DFT results

hexagonal boron nitride, B-site vacancy, at the measured lattice, charge 0, spin 1/2, about C2v symmetry, nucleus: B with 3 N at 1.40 to 1.45 Å, 1.4 Å from the atom with the most spin, mean of 2 alike / HSE (remark: may be spin-contaminated; in a test radical the isotropic part was over 25% off the all-electron value) / isotropic ¹¹B hyperfine coupling constant -9.59 MHz / A_dip(¹¹B) (A∥ = A_iso + 2A_dip) 7.19 MHz